Phosphorus on a rhodium site at a coherent twin boundary (CTB) on (111) in Rh (rhodium metal) in #225 was studied in PBEsol on r²SCAN geometries (remark: not checked against measurements), where its segregation energy E_seg on the site near the fault with the lowest r2SCAN energy, which this method does not place lowest, negative when bound equals -0.060 eV. Within PBEsol on rescaled r²SCAN geometries (VASP), one Se atom replacing Si at a (6,2) stacking fault (double Shockley type) on the (0001) plane of SiC (silicon carbide) in #186 (4H polytype, Zhdanov notation read towards the Si face, charge state 0) (remark: not checked against measurements; a lower structure may be missing) is found to have a stacking-fault segregation energy (site closest to the fault plane, bulk k-site reference, negative if favorable) of 0.053 eV and a segregation energy (on the site near the fault that is lowest in r2SCAN, but not in this method, negative if bound, from the bulk's cubic site) of 0.069 eV. Co/Si-terminated CoSi(100) with one Si atom in the outermost plane replaced by Zr was studied in BEEF-vdW on rescaled rev-vdW-DF2 geometries (remark: the same calculation in rev-vdW-DF2 missed its lab check on pure metals), where its segregation energy relative to the equivalent site 4.4 Å below the surface (negative if this site is favored) equals -1.34 eV. Within rev-vdW-DF2, one hydrogen atom incorporated in delta-phase Ni₂Si at the silicon lattice site 3.1 Å below the (100) surface terminated by nickel (axes b < a < c, H sits at the side of the vacancy, whose formation is included) (remark: this method missed its lab check on pure metals) is found to have a segregation energy relative to the equivalent site 3.5 Å below the surface (negative if this site is favored) of 0.29 eV. Within BEEF-vdW on rescaled rev-vdW-DF2 geometries, substitutional Zr (Si site, 2.6 Å deep) in Si-terminated RhSi(011) (MnP prototype) (indexed with b < a < c) (remark: the same calculation in rev-vdW-DF2 missed its lab check on pure metals; reference state: a whole plane shifted sideways, so it may depend on the slab's size) is found to have a segregation energy relative to the equivalent site 4.2 Å below the surface (negative if this site is favored) of -1.00 eV.